Calculated properties

Calculations on an ordered monolayer of the thiol C6H6S (R-SH → RS* + H*, R = phenyl, H* on a surface anion) on bare (-111)-oriented monoclinic HfO2 surface (surface density 2.29 molecules per nm², 1 in each cell) with rev-vdW-DF2 yield a mean number of adsorbate–substrate bonds of 2 per molecule and a mean d(S_mol–Hf_surf) of 2.78 angstrom.
With PBE0-D3(BJ)//ωB97X-D3(BJ), we obtain for the gas-phase dissociative electron attachment e⁻ + VS2 → VS + S⁻ (remark: not checked against measurements) a thermochemical onset at 0 K of 1.76 eV.
Calculations on the gas-phase reaction GeMe3(Me-amd) → GeMe3 + Me-amd (Me-amd: N,N'-dimethylacetamidinato) with PBE0-D3(BJ) (remark: not checked against measurements) yield a BDE at 298 K of 314.2 kJ/mol and a molar reaction entropy Δ_rS_m at 298 K and 1 bar of 192 J/(mol K).
Calculations on the reaction Ru(EtCp)2 → C14H17Ru* + H* (by C-H scission; Ru(EtCp)2 = bis(ethylcyclopentadienyl)ruthenium) at a full inhibitor layer of butanethiol (bound by BuSH → C4H9S* + ½ H2; 5.7 per nm²), less one molecule per cell, on bare (0001) face of ruthenium (in-plane cell area 1.57 nm²) with optB88-vdW//r2SCAN+rVV10 (remark: not checked against measurements) yield an adsorbed-product state energy with respect to the isolated reactants of -0.23 eV.
Calculations on an H atom (of a hydroxyl; nearest O at 0.969 and 2.06 Å; its O has Ga at 1.91 Å (which has 4 O), In at 2.24 Å (6 O)) at interstitial H (charge -1; as a hydroxyl; nearest metals Ga at 2.4 Å, In at 2.6 Å, In at 2.7 Å, In at 2.8 Å and In at 3.2 Å) in In-Ga-Zn oxide (amorphous, 4:1:1 metal atomic ratio) with HSE06 on r2SCAN geometries (remark: such values missed their lab check, which had only other elements; a learned potential made the glass; metals trap two of the electrons, and in HSE06 such forms are almost never as stable as charge +1; includes a lasting rearrangement of the glass) yield a ²H C_Q of 0.287 MHz and an EFG tensor asymmetry of 0.05.
With harmonic transition-state theory on rev-vdW-DF2, we obtain for the reaction CH3NCC(CH2)O* → CH3NC* + CH2CO* on Ni-terminated δ-Ni2Si(100) (axes b < a < c) (remark: this method missed its lab check on barriers) a lg(k_fwd/s⁻¹) at 200 °C of 4.4, a lg(k_fwd/s⁻¹) at 300 °C of 6.3, a lg(k_fwd/s⁻¹) at 400 °C of 7.6 and a lg(k_rev/s⁻¹) at 300 °C, site-normalised, unit coverages of 5.6.
Calculations on the gas-phase dissociation Pd(allyl)(OH)⁻ → Pd(OH) + allyl⁻ with ωB97M-V//ωB97X-D3(BJ) (remark: not checked against measurements; unsure, as CCSD(T) disagrees) yield a ΔE of dissociation at 0 K of 3.06 eV.
With transition-state theory on rev-vdW-DF2//r2SCAN+rVV10, we obtain for the reaction O-[C4H12NSi]* + Ru(EtCp)(NC4H4) → O-Ru(NC4H4)* + [C4H12NSi]EtCp (Ru(EtCp)(NC4H4) = (ethylcyclopentadienyl)(pyrrolyl)ruthenium) at a full inhibitor layer of bis(dimethylamino)dimethylsilane (bound by SiMe2(NMe2)2 + H* → SiC4H12N* + C2H7N; 2.1 per nm²) on OH-terminated amorphous SiO2 (4.1 OH nm⁻²) (1.45 nm² surface unit cell, gas-phase pressure of 10 Pa) (remark: not checked against measurements; a higher saddle may lie on the way; from a constrained structure, not a true saddle; one patch of a glass that a learned potential made; the slab has a lower form; with estimated vibrations) a common logarithm of the forward reaction rate coefficient (per second, from the adsorbed state) at 250 °C of -22.8.